AgAlMo2O8 (P2) | HSE06@PBE | calculated band gap 2.74 eV
tetragonal GeSiO4 (I41md) | LDA | static permittivity 11.8
GeSb2Se4 (R-3m) | LDA (remark: doubtful) | density of states within about 0.2 eV of the Fermi level 0.297 states/eV per atom
SrCaTi2O6 (P4/mmm), at 8 GPa | PBEsol | volume 11.1 Å³ per atom
trigonal Mo2SSe3 (P-3m1) | PBE | calculated band gap 0.49 eV
MoWTe4, isolated sheet, +1.2% biaxial strain in its plane | PBEsol | mean distance to the nearest neighbour 2.710 Å | height between the outermost atoms 3.579 Å | shortest distance from W to its first shell of neighbours 2.712 Å | longest distance from W to its first shell of neighbours 2.715 Å
Al3PAsSb (P3m1) | LDA | shear modulus (Hill average) 39.96 GPa | Young's modulus (Hill average) 100.8 GPa | elastic constant C11 129.8 GPa | elastic constant C12 42.64 GPa | elastic constant C13 36.18 GPa
GaSe, sheet, on the lattice of GaS | HSE06@PBE | electron affinity 3.29 eV
trigonal ReMo3S5Se3 (P3m1), +3% uniaxial strain along [1-100], other dimensions held | PBE+D3(BJ) | mean distance to the nearest neighbour 2.442 Å | shortest distance from Mo to its first shell of neighbours 2.411 Å | longest distance from Mo to its first shell of neighbours 2.545 Å
tetragonal gallium phosphate (I-4) | r2SCAN | energy of formation -2.31 eV per atom [observed: GaPO4 (trigonal, P3121): formation enthalpy -1413 kJ/mol]
Ge2SSe, isolated sheet, +4% biaxial strain in its plane | SevenNet-l3i5 (machine-learned potential) (remark: without LO-TO splitting) | top optical phonon 279 cm⁻¹
rhombohedral RuNi (R-3m) | PBEsol | density of states within about 0.2 eV of the Fermi level 1.308 states/eV per atom | mean Fermi velocity 3.707 10⁵ m/s | Drude plasma energy (mean over directions) 7.555 eV | Drude plasma energy (in the basal plane) 7.921 eV | resistivity times mean free path, ρλ (mean over directions) 4.603 10⁻¹⁶ Ω m² | resistivity times mean free path, ρλ (in the basal plane) 4.463 10⁻¹⁶ Ω m²